formula & space group & method & largest local magnetic moment (spin contribution) [μ_B] \\
\hline
Cs4VO4 & C2/c & PBE+U & 0.950 \\
BaFe₂O₆Ti & R3̄c & DFT-r2SCAN & 4.050 \\